Computed values

## Ca₂BiI (space group R3̄m, #166)
HSE06 results
computed bandgap: 1.71 eV